{"formula": "yttrium hexaboride (YB6)", "sg": "Pm-3m, No. 221", "case": "Re-for-Y substitution, 1/8 substitution", "xc": "r2SCAN meta-GGA", "density of states within about 0.4 eV of the Fermi level [states/eV per atom]": 0.120}